Computed values

We ran HSE06 on Zn<sub>2</sub>CsRbP<sub>2</sub> in P-3m1 and found that its effective mass of electrons is 0.39 m_0. When MgCdSi2Sb2As2 in C2 is calculated with LDA, the effective mass of electrons is 0.08 m_0.